First-principles data

Formula	Space group	Case	Method	Nearest-neighbor distance of Mo at the dislocation core [angstrom]	q_Löwdin(Mo) at the dislocation core [e]	Lowest-energy site to core center distance [angstrom]	Percentage excess in Voronoi volume at its preferred site in the pristine core [%]
cubic W	Im$\bar{3}$m, No. 229	Mo solute substituting for W at the edge dislocation with Burgers vector 1/2⟨111⟩, 1/2⟨111⟩(110) slip system, dislocation line along ⟨112⟩, one defect every 7.7 Å along the dislocation	GGA-PBEsol	2.45	0.09	1.6	-2.9